Simulation summary

- ZnNiFe₂N [P4/mmm, #123], Mn_Ni center, dopant: Mn, 25%: HSE06 hybrid DFT net spin magnetic moment per cell 25.8 Bohr magnetons, largest atomic spin magnetic moment 3.716 Bohr magnetons
- SnZr₃O₈ [P4̄3m, #215], Ga_Sn center, 1 out of 4: LMBJ net spin magnetic moment per cell 1 Bohr magnetons, largest atomic spin magnetic moment 0.135 Bohr magnetons
- Ga5AlN6 [Pm], neutral Ga vacancy (site 1 of 5), 24-atom cell: r2SCAN meta-GGA net spin magnetic moment per cell 3 Bohr magnetons, largest atomic spin magnetic moment 0.638 Bohr magnetons
- RhNiF₆ [R3̄, #148], neutral V_Rh center, cell size N_atoms = 32: r2SCAN meta-GGA net spin magnetic moment per cell 9 Bohr magnetons, largest atomic spin magnetic moment 1.816 Bohr magnetons
- NiBa₃O₄ [R3̄c, #167], Si_O center (next to 1 Ni), dopant: Si, 6.25%: r2SCAN meta-GGA net spin magnetic moment per cell 8 Bohr magnetons, largest atomic spin magnetic moment 1.413 Bohr magnetons
- cinnabar (HgS), Ir_Hg center, 1 out of 12: r2SCAN+rVV10 net spin magnetic moment per cell 1 Bohr magnetons, largest atomic spin magnetic moment 0.463 Bohr magnetons
- FeC₆N₆H₈O₂ [C2/m, #12], Si_N center (next to 2 C), 1 out of 12: MGGAC net spin magnetic moment per cell 9 Bohr magnetons, largest atomic spin magnetic moment 3.811 Bohr magnetons
- InTi₂N MAX phase, Co_Ti center, 1 out of 16: HSE12 net spin magnetic moment per cell 3.786 Bohr magnetons, largest atomic spin magnetic moment 2.005 Bohr magnetons
- RhBaSbO₆ [P312, #149], Pd_Rh center, 1 out of 6: Hartree-Fock net spin magnetic moment per cell 11 Bohr magnetons
- UKO₃ [Pm3̄m, #221], Mo_U center, 1 out of 7: HLE16 net spin magnetic moment per cell 7 Bohr magnetons, largest atomic spin magnetic moment 1.500 Bohr magnetons
- rutile PbO₂, Lu_Pb center, dopant: Lu, 25%: r2SCAN meta-GGA net spin magnetic moment per cell 1 Bohr magnetons, largest atomic spin magnetic moment 0.199 Bohr magnetons
- Sn₂ZnFeO₆ [R3, #146], Ga_Fe center, 1 out of 4: HSE12 net spin magnetic moment per cell 12 Bohr magnetons, largest atomic spin magnetic moment 3.571 Bohr magnetons
- Mg2Nb2O7 [P-1], neutral Mg-on-Nb antisite (6-fold site), 44-atom cell: r2SCAN+D3(BJ)-ATM net spin magnetic moment per cell 3 Bohr magnetons, largest atomic spin magnetic moment 1.295 Bohr magnetons
- BaCrSeO6 [C2], neutral O interstitial, 27-atom cell: DFT (PBEsol) net spin magnetic moment per cell 5.999 Bohr magnetons, largest atomic spin magnetic moment 1.834 Bohr magnetons
- TlLaI, Sr_La center in a sheet, 1 out of 8: r2SCAN meta-GGA (remark: doubtful: the moment doesn't fit the electron count, so bands are partly filled on this k-mesh) net spin magnetic moment per cell 0.556 Bohr magnetons, largest atomic spin magnetic moment 0.032 Bohr magnetons
- β-MoZnO₄, As_Zn center, 1 out of 4: DFT (PBEsol) net spin magnetic moment per cell 1 Bohr magnetons